Zn4Se2TeS (I-42m), (100) surface, 14.2 Å film by HSE06@PBE -> calculated bandgap energy 1.37 eV